DFT results

Q: What does transition-state theory on rev-vdW-DF2//r2SCAN+rVV10 give for the reaction Hf(NMe2)4 → HfC8H24N4(H)* (in which the surface's O-H bond parts, with what it took from the surface in brackets; Hf(NMe2)4 = tetrakis(dimethylamido)hafnium) at a full inhibitor layer of butyl(dimethylamino)dimethylsilane (bound by SiMe2(nBu)(NMe2) + H* → SiC6H15* + C2H7N; 2.5 per nm²) on amorphous HfO2 surface bearing 6.7 OH groups per nm² (cell footprint 1.19 nm², gas pressure set to 10 Pa) (remark: not checked against measurements; one patch of a glass that a learned potential made; with estimated vibrations)?
A: The Arrhenius activation energy for reaction from the adsorbed state (250 °C) is 1.44 eV, the log10[k(250 °C)/s⁻¹] for the adsorbed precursor state reacting is -4.0 and the log10(r_fwd / s⁻¹) per site at 250 °C, reverse reaction neglected is -13.3.